{"compound": "Y4HfRu", "space_group": "P4/mmm", "system": "on the lattice of Sc4HfRu", "method": "DFT-PBEsol", "resistivity times mean free path, ρλ (along c) [10⁻¹⁶ Ω m²]": 17.67}
{"compound": "trigonal Y2ZnGa3", "space_group": "#156", "method": "DFT-r2SCAN", "resistivity times mean free path, ρλ (along c) [10⁻¹⁶ Ω m²]": 16.55}
{"compound": "rhombohedral Ta2Ti3Ge", "space_group": "#166", "system": "at the lattice parameters of Ta2V3Ge", "method": "DFT-r2SCAN", "resistivity times mean free path, ρλ (along c) [10⁻¹⁶ Ω m²]": 14.56}
{"compound": "tetragonal BaTiRuAs2", "space_group": "#119", "method": "DFT-r2SCAN", "resistivity times mean free path, ρλ (along c) [10⁻¹⁶ Ω m²]": 81.24}